First-principles data

[r2SCAN] CaPb in P4/mmm, No. 123: states at the Fermi level per eV per atom of its element (Ca 3d) = 0.17, states at the Fermi level per eV per atom of its element (Pb 6s) = 0.043, states at the Fermi level per eV per atom of its element (Pb 6p) = 0.41
[r2SCAN] La6Mg5Ag in Cmmm, No. 65: states at the Fermi level per eV per atom of its element (La 5d) = 1.43, states at the Fermi level per eV per atom of its element (La 4f) = 0.10, states at the Fermi level per eV per atom of its element (Ag 4d) = 0.098
[r2SCAN] LaNiRhSnP in P4/nmm, No. 129: states at the Fermi level per eV per atom of its element (La 5d) = 0.58, states at the Fermi level per eV per atom of its element (La 4f) = 0.088, states at the Fermi level per eV per atom of its element (Ni 3d) = 0.43, states at the Fermi level per eV per atom of its element (Rh 4d) = 0.98, states at the Fermi level per eV per atom of its element (Sn 5s) = 0.053, states at the Fermi level per eV per atom of its element (Sn 5p) = 0.21
[r2SCAN] Fe4Co8Al3Si in R-3m, No. 166: states at the Fermi level per eV per atom of its element (Fe 3d) = 0.071, states at the Fermi level per eV per atom of its element (Co 3d) = 0.14, states at the Fermi level per eV per atom of its element (Al 3p) = 0.20, states at the Fermi level per eV per atom of its element (Si 3p) = 0.19
[r2SCAN] Au2Ga in P21/m: states at the Fermi level per eV per atom of its element (Au 5d) = 0.10, states at the Fermi level per eV per atom of its element (Ga 4s) = 0.14, states at the Fermi level per eV per atom of its element (Ga 4p) = 0.36
[r2SCAN] Ba2Cu4SnGe3 in P-4m2, No. 115: states at the Fermi level per eV per atom of its element (Ba 5d) = 0.48, states at the Fermi level per eV per atom of its element (Cu 3d) = 0.16, states at the Fermi level per eV per atom of its element (Sn 5s) = 0.067, states at the Fermi level per eV per atom of its element (Sn 5p) = 0.43, states at the Fermi level per eV per atom of its element (Ge 4s) = 0.044, states at the Fermi level per eV per atom of its element (Ge 4p) = 0.62
[r2SCAN] Ba3CuGa3 in C2/m: states at the Fermi level per eV per atom of its element (Ba 5d) = 0.51, states at the Fermi level per eV per atom of its element (Cu 3d) = 0.14, states at the Fermi level per eV per atom of its element (Ga 4s) = 0.022, states at the Fermi level per eV per atom of its element (Ga 4p) = 0.65
[r2SCAN] Rh3IrAl4 in Pmmm, No. 47: states at the Fermi level per eV per atom of its element (Rh 4d) = 0.36, states at the Fermi level per eV per atom of its element (Ir 5d) = 0.21, states at the Fermi level per eV per atom of its element (Al 3p) = 0.12
[r2SCAN] Pd7InSb2P2 in I4/mmm, No. 139: states at the Fermi level per eV per atom of its element (Pd 4d) = 0.17, states at the Fermi level per eV per atom of its element (In 5s) = 0.11, states at the Fermi level per eV per atom of its element (In 5p) = 0.19, states at the Fermi level per eV per atom of its element (Sb 5s) = 0.072, states at the Fermi level per eV per atom of its element (Sb 5p) = 0.50, states at the Fermi level per eV per atom of its element (P 3p) = 0.39
[r2SCAN] Y4RhAg3 in P4/mmm, No. 123: states at the Fermi level per eV per atom of its element (Y 4d) = 0.78, states at the Fermi level per eV per atom of its element (Rh 4d) = 0.46, states at the Fermi level per eV per atom of its element (Ag 4d) = 0.066
[r2SCAN] CuAlAsO in P4/nmm, No. 129: states at the Fermi level per eV per atom of its element (Cu 3d) = 0.12, states at the Fermi level per eV per atom of its element (Al 3p) = 0.060, states at the Fermi level per eV per atom of its element (As 4s) = 0.025, states at the Fermi level per eV per atom of its element (As 4p) = 0.43, states at the Fermi level per eV per atom of its element (O 2p) = 0.013
[r2SCAN] Y2IrSn2 in C2/m: states at the Fermi level per eV per atom of its element (Y 4d) = 0.54, states at the Fermi level per eV per atom of its element (Ir 5d) = 0.35, states at the Fermi level per eV per atom of its element (Sn 5s) = 0.020, states at the Fermi level per eV per atom of its element (Sn 5p) = 0.25
[r2SCAN] Sr2Ag4In3 in Cmce, No. 64: states at the Fermi level per eV per atom of its element (Sr 4d) = 0.44, states at the Fermi level per eV per atom of its element (Ag 4d) = 0.050, states at the Fermi level per eV per atom of its element (In 5s) = 0.060, states at the Fermi level per eV per atom of its element (In 5p) = 0.59
[r2SCAN] Fe3Al in Fm-3m: states at the Fermi level per eV per atom of its element (Fe 3d) = 1.29, states at the Fermi level per eV per atom of its element (Al 3p) = 0.29
[r²SCAN+rVV10] LaZrTe3 in C2/m, No. 12: states at the Fermi level per eV per atom of its element (La 5d) = 0.28, states at the Fermi level per eV per atom of its element (La 4f) = 0.047, states at the Fermi level per eV per atom of its element (Zr 4d) = 0.69, states at the Fermi level per eV per atom of its element (Te 5s) = 0.002, states at the Fermi level per eV per atom of its element (Te 5p) = 0.068
[r²SCAN+rVV10] In5Bi2 in C2/m, No. 12: states at the Fermi level per eV per atom of its element (In 5s) = 0.11, states at the Fermi level per eV per atom of its element (In 5p) = 0.29, states at the Fermi level per eV per atom of its element (Bi 6s) = 0.044, states at the Fermi level per eV per atom of its element (Bi 6p) = 0.47
[r2SCAN] Ba2Pd3InSn4 in P-4m2, No. 115: states at the Fermi level per eV per atom of its element (Ba 5d) = 0.42, states at the Fermi level per eV per atom of its element (Pd 4d) = 0.24, states at the Fermi level per eV per atom of its element (In 5s) = 0.043, states at the Fermi level per eV per atom of its element (In 5p) = 0.19, states at the Fermi level per eV per atom of its element (Sn 5s) = 0.056, states at the Fermi level per eV per atom of its element (Sn 5p) = 0.48
[r2SCAN] NbMnCo2 in Fm-3m: states at the Fermi level per eV per atom of its element (Nb 4d) = 0.96, states at the Fermi level per eV per atom of its element (Mn 3d) = 0.15, states at the Fermi level per eV per atom of its element (Co 3d) = 0.20
[r2SCAN] HfAsS in Immm, No. 71: states at the Fermi level per eV per atom of its element (Hf 5d) = 0.29, states at the Fermi level per eV per atom of its element (As 4s) = 0.006, states at the Fermi level per eV per atom of its element (As 4p) = 0.14, states at the Fermi level per eV per atom of its element (S 3p) = 0.047
[r2SCAN] Sc6GeS4 in Cmcm, No. 63: states at the Fermi level per eV per atom of its element (Sc 3d) = 0.76, states at the Fermi level per eV per atom of its element (Ge 4s) = 0.009, states at the Fermi level per eV per atom of its element (Ge 4p) = 0.097, states at the Fermi level per eV per atom of its element (S 3p) = 0.044
[r2SCAN] Ba2Au3Al4Ge in P-4m2, No. 115: states at the Fermi level per eV per atom of its element (Ba 5d) = 0.68, states at the Fermi level per eV per atom of its element (Au 5d) = 0.090, states at the Fermi level per eV per atom of its element (Al 3p) = 0.54, states at the Fermi level per eV per atom of its element (Ge 4s) = 0.083, states at the Fermi level per eV per atom of its element (Ge 4p) = 0.39
[r2SCAN] Pu3GeC in P6_3/mmc, No. 194: states at the Fermi level per eV per atom of its element (Pu 6d) = 0.13, states at the Fermi level per eV per atom of its element (Pu 5f) = 1.36, states at the Fermi level per eV per atom of its element (Ge 4s) = 0.012, states at the Fermi level per eV per atom of its element (Ge 4p) = 0.069, states at the Fermi level per eV per atom of its element (C 2p) = 0.064
[r2SCAN] Sr2PtIrN2 in Pmmm: states at the Fermi level per eV per atom of its element (Sr 4d) = 0.16, states at the Fermi level per eV per atom of its element (Pt 5d) = 0.35, states at the Fermi level per eV per atom of its element (Ir 5d) = 0.40, states at the Fermi level per eV per atom of its element (N 2p) = 0.25
[r2SCAN] Nb3Pt4Al2 in C2/m: states at the Fermi level per eV per atom of its element (Nb 4d) = 0.63, states at the Fermi level per eV per atom of its element (Pt 5d) = 0.16, states at the Fermi level per eV per atom of its element (Al 3p) = 0.14
[r2SCAN] Sc8P3Te4Se in R-3m: states at the Fermi level per eV per atom of its element (Sc 3d) = 0.72, states at the Fermi level per eV per atom of its element (P 3p) = 0.039, states at the Fermi level per eV per atom of its element (Te 5s) = 0.004, states at the Fermi level per eV per atom of its element (Te 5p) = 0.075, states at the Fermi level per eV per atom of its element (Se 4p) = 0.042
[r2SCAN] B2 CuZn: states at the Fermi level per eV per atom of its element (Cu 3d) = 0.067, states at the Fermi level per eV per atom of its element (Zn 3d) = 0.006
[r2SCAN] La6Ag3N2 in I4/mmm, No. 139: states at the Fermi level per eV per atom of its element (La 5d) = 1.34, states at the Fermi level per eV per atom of its element (La 4f) = 0.10, states at the Fermi level per eV per atom of its element (Ag 4d) = 0.068, states at the Fermi level per eV per atom of its element (N 2p) = 0.089
[r2SCAN] TaCrGe in Pnma, No. 62: states at the Fermi level per eV per atom of its element (Ta 5d) = 0.26, states at the Fermi level per eV per atom of its element (Cr 3d) = 0.26, states at the Fermi level per eV per atom of its element (Ge 4s) = 0.005, states at the Fermi level per eV per atom of its element (Ge 4p) = 0.035
[r2SCAN] SrPt2Zn2 in P4/nmm, No. 129: states at the Fermi level per eV per atom of its element (Sr 4d) = 0.32, states at the Fermi level per eV per atom of its element (Pt 5d) = 0.15, states at the Fermi level per eV per atom of its element (Zn 3d) = 0.007
[r2SCAN] SrAuGa3 in I4mm, No. 107: states at the Fermi level per eV per atom of its element (Sr 4d) = 0.33, states at the Fermi level per eV per atom of its element (Au 5d) = 0.084, states at the Fermi level per eV per atom of its element (Ga 4s) = 0.061, states at the Fermi level per eV per atom of its element (Ga 4p) = 0.31
[r2SCAN] Fe5Co3 in I4/mmm, No. 139: states at the Fermi level per eV per atom of its element (Fe 3d) = 0.16, states at the Fermi level per eV per atom of its element (Co 3d) = 0.15
[r²SCAN+rVV10] Y6SbSe5 in C2/m, No. 12: states at the Fermi level per eV per atom of its element (Y 4d) = 0.72, states at the Fermi level per eV per atom of its element (Sb 5s) = 0.004, states at the Fermi level per eV per atom of its element (Sb 5p) = 0.13, states at the Fermi level per eV per atom of its element (Se 4p) = 0.066